First-principles data

cubic perovskite PbSnO3 (Pm-3m)
functional: RPBE
remark: without LO-TO splitting
highest zone-center phonon frequency: 618 cm-1

KSr2AsBr2 (P-6m2)
functional: DFT (PBEsol)
mean electron effective mass: 0.21 m_e

Si5Ge3 (P-43m), +1.2% biaxial strain in the (111) plane
functional: PW91
theoretical smallest direct gap: 0.467 eV

ZrSnSe3Te, sheet, in the ZrTiSe3Te lattice
functional: HSE06 hybrid DFT
theoretical band gap: 0.00 eV

Pd2InAl3 (Fmm2)
functional: MACE-MPA-0 (machine-learned potential)
lowest optical phonon at the zone centre (negative if imaginary): 81.06 cm⁻¹

BiS3 (R3m)
functional: PBE+D3(BJ)
density of states within about 0.2 eV of the Fermi level: 0.546 states/eV per atom
mean Fermi velocity: 3.960 10⁵ m/s

tetragonal BaMnSb2 (barium manganese antimonide) (I4/mmm), -0.75% uniaxial strain parallel to [110]
functional: DFT (PBEsol)
theoretical band gap: 0.00 eV

cubic GeTiO4 (F-43m), biaxial ε_∥ = -4.5%, (001) plane
functional: DFT (PBE)
remark: without LO-TO splitting
highest zone-center phonon frequency: 1025 cm-1

orthorhombic SnSi2Ge3 (Imm2), biaxial ε_∥ = -1.2%, (001) plane
functional: DFT (PBE)
remark: without LO-TO splitting
highest zone-center phonon frequency: 392 cm-1

In2Ga2SeTe3 (Fmm2), -3% biaxial strain in the (100) plane
functional: r2SCAN meta-GGA
lattice constant a: 7.142 Å
lattice constant b: 11.40 Å
lattice constant c: 11.28 Å
density: 6.006 g/cm³
mean distance to the nearest neighbour: 2.869 Å
shortest distance from In to its first shell of neighbours: 2.621 Å

CaZn2NSb (Pmmm), at 4.5 GPa
functional: DFT (PBEsol)
lattice constant a: 3.232 Å
lattice constant b: 4.862 Å
lattice constant c: 5.256 Å
density: 6.165 g/cm³
mean distance to the nearest neighbour: 2.291 Å
shortest distance from Ca to its first shell of neighbours: 2.431 Å

hexagonal SiC (P-6m2)
functional: DFT (PBE)
formation energy: 1.03 eV/atom
experiment: SiC (phase not stated): formation enthalpy -65.3 kJ/mol (298 K)